First-principles data

formula  space group  functional  result
AgBr2Cl6  C2/c  r2SCAN+rVV10 shifted to the HSE06 gap  refractive index at 589 nm (at 11° from a) 2.08; refractive index at 589 nm (at 11° from c) 2.19; refractive index at 589 nm (along b) 2.47
La2AuGa10  I4/mmm  DFT (r2SCAN)  reflectance (450 nm) 64 %; reflectance (550 nm) 61 %; reflectance (633 nm) 63 %; reflectance (650 nm) 63 %